Computed values

Task: estimate the HSE06-D3(BJ)//r2SCAN+rVV10 result for the etch step (*O)3Si(OH) + HF(g) + NH3(g) → (*O)2SiF(OH) + *OH + NH3(g) (HF breaking the Si-O back bond, with NH3 as the proton's relay) on silanol-terminated alpha-cristobalite SiO2 (101) surface, 4.9 OH nm⁻², all single silanols (1.63 nm² cell) (remark: not checked against measurements; a proton is already shared or passed in the adsorbed state; other bonds change too).
Answer: total adsorption energy of both molecules before reaction, negative if bound -1.76 eV

Task: estimate the transition-state theory with Eckart tunneling on r2SCAN-D4//ωB97X-D3(BJ) result for the gas-phase protolysis Cu(hfac)(cod) + HI → Cu(cod)I + Hhfac (Hhfac: hexafluoroacetylacetone (enol), cod: 1,5-cyclooctadiene, hfac: hexafluoroacetylacetonate) (remark: the same calculation in ωB97M-V missed its lab check on rates).
Answer: log₁₀ of the second-order rate constant (cm³ molecule⁻¹ s⁻¹) in the infinite-pressure limit at 100 °C -16.2, log₁₀ of the second-order rate constant (cm³ molecule⁻¹ s⁻¹) in the infinite-pressure limit at 200 °C -15.7, log₁₀ of the second-order rate constant (cm³ molecule⁻¹ s⁻¹) in the infinite-pressure limit at 300 °C -15.3 and log₁₀ of the second-order rate constant (cm³ molecule⁻¹ s⁻¹) in the infinite-pressure limit at 400 °C -15.1

Q: What does HSE06 give for the vacancy–titanium complex (VN–TiSi) in β-Si3N4 (on the N site with 3 Si neighbours at a mean 1.73 Å, net spin 0 μB at charge +3 and 1 μB at charge +2, in a metastable form at charge +3) (remark: one charge is never the lowest (negative U); such values missed their lab check)?
A: The reorganisation energy λ for q = +3, starting at the q = +2 equilibrium geometry is 1.37 eV, the Huang–Rhys factor S for relaxation in charge state +3 from the geometry of charge state +2 is 42, the effective harmonic phonon energy of the q = +3 potential energy curve in the +3/+2 configuration coordinate diagram is 28 meV, the reorganisation energy λ for q = +2, starting at the q = +3 equilibrium geometry is 1.07 eV, the Huang–Rhys factor S for relaxation in charge state +2 from the geometry of charge state +3 is 25 and the effective harmonic phonon energy of the q = +2 potential energy curve in the +3/+2 configuration coordinate diagram is 36 meV.

Task: estimate the rev-vdW-DF2 result for the dissociation of adsorbed SiFI2 into adsorbed SiI2 and F on the Co/Si-terminated CoSi2(110) surface (remark: this method missed its lab check).
Answer: transition-state energy relative to the adsorbed reactant 0.81 eV

Task: estimate the DD-PBE0 on HSE06 geometries result for the tungsten–tin complex (WHf–SnHf) in m-HfO2 (charge -1, spin 1/2, about C1 symmetry, nucleus: Sn with 6 O at 2.06 to 2.39 Å, part of the defect, 3.43 Å from the atom with the most spin) (remark: this charge is never the stable one; may be spin-contaminated).
Answer: integrated spin magnetization in the atom's Voronoi volume -0.374 electrons

Q: What does PBEsol at r2SCAN's lattice give for the silicon–silicon complex (SiC–SiC) in 4H-SiC in No. 186 (4H polytype, charge +2, Cs symmetry, local vibrational mode: the 3rd highest of 3, in a phonon gap) (remark: its lab check passed, but had no case like this)?
A: The ν_harm is 632 cm⁻¹.

Q: What does r2SCAN give for a near-interface Hf-O bond (regular, non-defective) in the HfO2/GaAs(110) stack (1.8 Å into the amorphous HfO2 from interface 1, the upper (110) face of GaAs against HfO2, total charge 0, reaction: Hf-O + H2 → Hf-H + H-O) (remark: one path at one site in one model; the reactants have a lower arrangement; not checked against measurements)?
A: The ΔEIS vs. neutral site + H2(g) is 0.51 eV.

Q: What does ωB97M-V//r2SCAN+rVV10 give for the reaction La(dmae)* + Cl* + Hdmae(g) → La(dmae)2* + HCl(g) (dmae = 2-dimethylaminoethoxide) at a top La atom (originally bonded to 8 Cl) on LaCl3(10-10) (1.96 nm² cell) (remark: not checked against measurements)?
A: The ligand uptake energy (negative = exothermic) is -0.09 eV.

Task: estimate the PBEsol ΔSCF on r2SCAN geometries result for an O atom (bonded to 1 Si at 1.58 Å and 1 Al at 1.74 Å with an angle of 142°; bonded to the added Al; 3.6 Å into the amorphous SiO2 from the electrode's outer plane) at Al on Si's site (3.0 Å into the amorphous SiO2 from the electrode's outer plane) in a stack of amorphous SiO2 between W(110) electrodes with 1.8 more O per nm² (remark: atoms' shifts narrowly missed their lab check; one small model of the interface; the stack has a lower, rebuilt form; includes a wider rearrangement of the stack).
Answer: defect-induced shift in the O 1s binding energy of the same atom -1.01 eV, ΔEB^initial(O 1s) vs. the same atom without the defect -1.01 eV and O 1s chemical shift due to final-state effects, relative to the same atom in the defect-free system 0.00 eV

Q: What does LDA give for HfO2:In (Pca2₁, 6.25% cation-site substitution, 1.56% of O sites vacant for charge balance) (clamped to the polar phase's (001) plane at +2% biaxial strain, in its own lowest orientation, one quasi-random Hf30In2O63 cell) (remark: not checked against measurements)?
A: The total energy relative to the ferroelectric orthorhombic (Pca2_1) film is -13.4 meV per formula unit.

Q: What does r2SCAN+rVV10 give for an N atom (bonded to 2 C and Si) of intact adsorbed SiH3(NEt2) on Ir(111) slab with a p(2×2) array of O adatoms in threefold fcc positions (¼ monolayer) (coverage 0.98 per nm²) (remark: at best metastable, as a reacted form is lower)?
A: The minimum N–C bond length is 1.39 Å, the maximum N–C bond length is 1.47 Å, the length of the N–Si bond is 1.75 Å and the vertical position with respect to the top non-H surface atom prior to adsorption is 2.5 Å.

Task: estimate the r2SCAN-D4/SMD//B3LYP-D4 result for Si-O cleavage by aqueous HO2⁻ (O-O bond preserved) in a Si(OSiH3)2(OH)-OH cluster representing SiO2 (3 further explicit waters, etchant at 1 mol/L, an alternative to the lowest path found, associative path) (remark: this method missed its lab check).
Answer: Gibbs free energy barrier at 25 °C (largest rise from the reactants or any preceding minimum) 69.5 kJ mol⁻¹

Q: What does CCSD(T)//ωB97X-D3(BJ) give for gaseous S(OH)(OtBu) (name: (tert-butoxo)(hydroxo)sulfur) (remark: not checked against measurements)?
A: The vertical ionization potential is 8.66 eV, the ionization energy (adiabatic) is 8.05 eV, the adiabatic electron affinity (anion optimises to a rearranged structure) is 1.29 eV and the vertical photodetachment energy of the anion in its rearranged form is 2.13 eV.

Q: What does PBEsol give for a single Rh adatom on monolayer MoTe2 (remark: the same calculation in r2SCAN+rVV10 missed its lab check on metal adatoms)?
A: The Ead, free-atom reference (negative for exothermic adsorption) is -3.927 eV.

Q: What does r2SCAN give for a Zn atom (bonded to 4 O; 3.30 Å from the defect) at an O vacancy holding two H (charge 0; as two H on metals; the missing O was bonded to 3 In and 1 Ga; nearest metals Ga at 1.9 Å, In at 2.3 Å, In at 2.4 Å, In at 2.8 Å and Zn at 3.3 Å) in underdense amorphous InGaZnO4 of density 5.53 g/cm³ (remark: not checked against measurements; a learned potential made the glass; includes a lasting rearrangement of the glass; with the core hole its sign may differ)?
A: The Zn 1s binding energy shift in the initial-state approximation, relative to the Zn mean in the pristine film is -0.05 eV and the Zn 1s BE shift (initial state only, same atom, defective minus pristine) is 0.00 eV.

Q: What does rev-vdW-DF2 give for SiHF3* → SiHF2* + F* on the Mo/Si-terminated (110) surface of tetragonal MoSi2 (remark: not checked against measurements)?
A: The reaction energy with each species adsorbed separately is 0.48 eV.